{"formula": "monoclinic WSb2O6", "sg": "Pc", "case": "plane: (1 0 0), along: 0 0 -1", "xc": "r2SCAN meta-GGA", "ideal shear strength [GPa]": 1.8, "shear strain corresponding to the ideal shear strength [%]": 9}